## Ba3Se2S (Immm), p-type conduction
r2SCAN with spin–orbit coupling results
Seebeck coefficient at 300 K and a carrier concentration of 1e+18 cm⁻³: 560 uV/K
Seebeck coefficient at 300 K and a carrier concentration of 1e+19 cm⁻³: 364 uV/K
Seebeck coefficient at 300 K and a carrier concentration of 1e+20 cm⁻³: 189 uV/K
Seebeck coefficient at 300 K and a carrier concentration of 1e+21 cm⁻³: 87 uV/K

## Wadsley–Roth Nb9VO25
r2SCAN meta-GGA results
energy above the convex hull: 0.0 meV/atom
cohesive energy: 6.68 eV/atom
mass density: 4.49 g/cm^3

## Ge3TeSe2 (P3m1)
r2SCAN+rVV10 results
pressure dependence ∂νi/∂P of the highest-frequency vibration: 0.4 cm-1/GPa
Grüneisen constant of the highest-frequency vibration: 0.07
lowest Grüneisen parameter among modes from 50 cm-1 upward: -3.4
modulus of volume elasticity: 34 GPa

## theta-Al2O3 (C2/m)
r2SCAN meta-GGA results
relative change in cell parameter a (%) for a relative volume change of 1%: 0.42
Δb/b (%) per 1% ΔV/V: 0.31
% change in c per 1% change in cell volume: 0.27